Calculated properties

DFT (PBE) predicts that Mn₃Zn₂LiO₈ (R3m) (remark: doubtful: it includes the strain energy of another functional's geometry) has a formation energy of -1.76 eV/atom.